DFT results

reaction Rh(CH2CHCHCH2)(Cp)* → Rh(cyclo[CCHCHCHCH])(CH2CHCHCH2)* + H* on Rh(111) precovered with 5.7 NH per nm², in-plane cell area 1.57 nm² | harmonic transition-state theory on optB88-vdW//rev-vdW-DF2 (remark: the same calculation in rev-vdW-DF2 missed its lab check on clean surfaces' barriers; may be too fast, as any rise to the separated fragments isn't counted) | decadic logarithm of the reactive sticking coefficient at 300 °C in the absence of blocking by the layer: -0.2